formula, space group, case, method, result
In6S3Se2Te, P3m1, -2% [11-20] uniaxial strain, PET-OMat-S+D3(BJ) (machine-learned potential), elastic strain energy 2.115 meV/atom; uniaxial stress (tension positive) -1.187 GPa
Cs2F5In, P4/mmm, +1.5% biaxial strain parallel to (001), PBEsol, elastic strain energy 0.911 meV/atom; average of the two in-plane principal stresses (tension taken as positive) 0.462 GPa
Al2CuNi2Pt, Amm2, "+1.6% [001] uniaxial strain, lateral dimensions fixed", PET-OMat-S (machine-learned potential), elastic strain energy 2.079 meV/atom; uniaxial stress (tension positive) 3.247 GPa
Ge4Lu3Sc, Cm, -2% biaxial strain parallel to (010), PBEsol, elastic strain energy 10.42 meV/atom; average of the two in-plane principal stresses (tension taken as positive) -4.276 GPa
FTeY, P63/mmc, +1.2% [11-20] uniaxial strain, PBEsol, elastic strain energy 0.765 meV/atom; uniaxial stress (tension positive) 0.939 GPa
H6MgSr2, P-3m1, -1% [11-20] uniaxial strain, r²SCAN, elastic strain energy 0.404 meV/atom; uniaxial stress (tension positive) -0.941 GPa
GeLi4S6Si, Cm, "(001) biaxial strain, ε∥ = +3%, ε⊥ = 0", SOGGA, elastic strain energy 8.505 meV/atom; average of the two in-plane principal stresses (tension taken as positive) 2.353 GPa
As2In7P5, I-4m2, +4.5% biaxial strain parallel to (100), GFN1-xTB (tight binding), elastic strain energy 34.05 meV/atom; average of the two in-plane principal stresses (tension taken as positive) 4.418 GPa
BaSi2, P4332, -1.5% biaxial strain parallel to (001), PBEsol, elastic strain energy 3.320 meV/atom; average of the two in-plane principal stresses (tension taken as positive) -1.399 GPa
C4H12Br4FeAs, F-43m, under +3% shear between [001] and [110], MACE-MPA-0+D3(BJ) (machine-learned potential), elastic strain energy 0.278 meV/atom; τ 0.185 GPa
ClSV, C2/m, -1.6% [010] uniaxial strain, r2SCAN+D3(BJ), elastic strain energy 2.715 meV/atom; uniaxial stress (tension positive) -2.620 GPa
As4Ga4HgSe, R3m, +1.2% [1-100] uniaxial strain, PET-MAD-S 1.6+D3(BJ) (machine-learned potential), elastic strain energy 0.903 meV/atom; uniaxial stress (tension positive) 1.045 GPa
Co3GeRuSi3, R3, "(0001) biaxial strain, ε∥ = -3%, ε⊥ = 0", PET-OMat-S (machine-learned potential), elastic strain energy 32.66 meV/atom; average of the two in-plane principal stresses (tension taken as positive) -15.88 GPa
W2Zr3, I4/mmm, -0.8% [001] uniaxial strain, MACE-MPA-0 (machine-learned potential), elastic strain energy 0.406 meV/atom; uniaxial stress (tension positive) -0.773 GPa
CdHg3S4, R3m, -1.2% [11-20] uniaxial strain, r²SCAN, elastic strain energy 0.527 meV/atom; uniaxial stress (tension positive) -0.517 GPa
AuGeSb, F-43m, +2% [110] uniaxial strain, MACE-MPA-0 (machine-learned potential), elastic strain energy 0.400 meV/atom; uniaxial stress (tension positive) 0.247 GPa
Al3Ga2InN6, P3m1, "(0001) biaxial strain, ε∥ = -2.25%, ε⊥ = 0", SevenNet-0 (machine-learned potential), elastic strain energy 17.07 meV/atom; average of the two in-plane principal stresses (tension taken as positive) -10.75 GPa
MgTe, P42/mnm, -0.5% uniaxial strain along [100], r2SCAN+SOC, elastic strain energy -0.032 meV/atom; uniaxial stress (tension positive) -0.009 GPa
Cu2Se5Sr2Zr, C2/m, -1.5% [010] uniaxial strain, r²SCAN, elastic strain energy 1.853 meV/atom; uniaxial stress (tension positive) -1.618 GPa
orthorhombic O3W, Pbcn, +3.6% [001] uniaxial strain, PBEsol, elastic strain energy 2.060 meV/atom; uniaxial stress (tension positive) 2.209 GPa
BaS4Ti, C2/c, +1% biaxial strain parallel to (100), MACE-MPA-0 (machine-learned potential), elastic strain energy 0.992 meV/atom; average of the two in-plane principal stresses (tension taken as positive) 0.565 GPa
hcp Ni, -, under +1.5% shear between [0001] and [1-100], SevenNet-l3i5 (machine-learned potential), elastic strain energy 0.503 meV/atom; τ 0.991 GPa
Li7Pt, Fm-3m, "(001) biaxial strain, ε∥ = +3%, ε⊥ = 0", MS-B86bl, elastic strain energy 3.632 meV/atom; average of the two in-plane principal stresses (tension taken as positive) 1.518 GPa
Cd3HgS4, Amm2, -0.75% biaxial strain parallel to (010), Stillinger-Weber (force field), elastic strain energy 1.450 meV/atom; average of the two in-plane principal stresses (tension taken as positive) -1.161 GPa